Simulation summary

At the SevenNet-l3i5 (machine-learned potential) level, a substitutional In impurity at the Ga site (next to 2 As and 2 Sb) in AsGa₃Sb₂ (Cm) (1 in every 15 substituted) shows a substitutional energy of 0.0 eV.
At the PBEsol level, a substitutional Ta impurity at the Nb site in NbO₅V (Cm) (1 in every 4 substituted) shows a substitutional energy of -0.6 eV.
According to PBE, a substitutional S impurity at the Cl site in ClLi (Immm) (+1.5% biaxial strain in the (110) plane, 1/27 doping) (remark: doubtful: it includes the strain energy of another functional's geometry) has a substitutional energy of 3.3 eV.
At the MACE-MPA-0+D3(BJ) (machine-learned potential) level, Sn substituting for Al in AlTaO4 (I41md) (1 in 6) shows a substitutional energy of 4.0 eV.
At the PBE level, a substitutional Cl impurity at the Ga site (next to 2 Ge) in Ga₁₃Ge₂ (R3̄m) (1 in every 26 substituted) shows a substitutional energy of -1.0 eV.
At the PBE level, Sn substituting for Zr in Hf3Zr2N5 (C2/m) (1 in 6) (remark: doubtful) shows a substitutional energy of 6.1 eV.
At the r2SCAN level, a substitutional Sn impurity at the As site (site 2 of 2) in Al₄As₃P (Amm2) (1 in every 12 substituted) (remark: doubtful: it includes the strain energy of another functional's geometry) shows a substitutional energy of 2.9 eV.
At the r2SCAN+rVV10 level, a substitutional Pb impurity at the In site in delafossite AgInO₂ (R3̄m) (1 in every 7 substituted) shows a substitutional energy of 2.5 eV.